Simulation summary

| formula | functional | remark | activation energy for migration of the In–vacancy pair on Rh sites along [1-10] [eV] | activation energy for migration of the In–vacancy pair on Rh sites along [33-2] [eV] |
|---|---|---|---|---|
| grain-boundary diffusion of In along the Σ11 (113)[1-10] symmetric tilt boundary of fcc Rh | DFT (PBEsol) | the same calculation in r2SCAN missed its lab check | 1.55 | 2.35 |